Calculated properties

magnesium nickel iron oxide (Mg₃NiFe₂O₈) [R3̄m] | r2SCAN+U | E_form: -2.06 eV atom⁻¹
As₃CsF₁₀ [Pm] | r²SCAN | E_form: -2.39 eV atom⁻¹
BiFTe [P6₃mc] | r2SCAN+D4 | E_form: -1.22 eV atom⁻¹
Na4Ni3FeO8 [C2/m] | r²SCAN | E_form: -1.48 eV atom⁻¹
BrCsI₄La₂ [I4/mcm], spin polarisation off | r2SCAN+rVV10 | E_form: -1.75 eV atom⁻¹
MnCoRh₂ intermetallic [Fm3̄m] | r²SCAN | E_form: -0.16 eV atom⁻¹
rubidium magnesium gold selenide (RbMgAuSe₂) [Cmme] | r²SCAN | E_form: -1.11 eV atom⁻¹
AgTe3I [Pmna] | r2SCAN+rVV10 | E_form: -0.12 eV atom⁻¹
AgCrP2Se6 [P-31c] | r2SCAN+rVV10 | E_form: -0.35 eV atom⁻¹
marcasite-type CrSb₂ | PBE | E_form: 0.05 eV atom⁻¹
B₃CaGe [P2/m] | PBE | E_form: -0.39 eV atom⁻¹
nickel titanium chloride (NiTiCl₆) [R3̄] | r2SCAN+U | E_form: -1.37 eV atom⁻¹
LuZrIrZn intermetallic [P4/nmm] | r²SCAN | E_form: -0.68 eV atom⁻¹
SrBeSi2N4 [R3] | r²SCAN | E_form: -1.40 eV atom⁻¹
cobalt iron oxide (CoFeO₃) [Pna2₁] | r²SCAN | E_form: -1.40 eV atom⁻¹
Sc5U3S8 [R-3m] | r2SCAN+rVV10 | E_form: -1.96 eV atom⁻¹
Mo₃Ru intermetallic [Pm3̄n] | r²SCAN | E_form: 0.06 eV atom⁻¹
radium barium tungsten oxide (RaBaW₂O₈) [I4̄] | HSE06 | E_form: -2.66 eV atom⁻¹
MgAl2O4 spinel [Fd-3m] | r²SCAN | E_form: -3.27 eV atom⁻¹; vs observed: formation enthalpy = -2299.9 kJ/mol (spinel)
Cu₂TiAl intermetallic [P4/mmm], spin polarisation off | r²SCAN | E_form: -0.31 eV atom⁻¹
BiGeTh [I4/mmm] | r2SCAN+rVV10 | E_form: -0.57 eV atom⁻¹
lithium cobalt oxide (Li₃Co₅O₈) [R3̄m] | r2SCAN+U | E_form: -1.53 eV atom⁻¹
LiO₄SbZn [Imma] | r²SCAN | E_form: -1.76 eV atom⁻¹
Bi2PtO2Se2 [Immm] | HSE06+D3 | E_form: -0.79 eV atom⁻¹